With B3LYP-D4/C-PCM with 12 explicit outer waters, we obtain for [Si(C<sub>6</sub>H<sub>4</sub>NO<sub>2</sub>)(OH)<sub>4</sub>]⁻(aq) (octahedral, singlet, ligand bound by 1 carboxyl O and 1 ring N; ligand, in any protonation state: picolinate) an avg. d(Si–O_carboxyl) of 1.883 angstrom, an average distance from silicon to the nitrogen donor in the ligand's ring of 2.045 angstrom, an average silicon–hydroxide bond distance of 1.744 angstrom, a H-bond count with outer waters (solute as donor) of 3 and a total number of HBs accepted from the outer solvating waters of 7.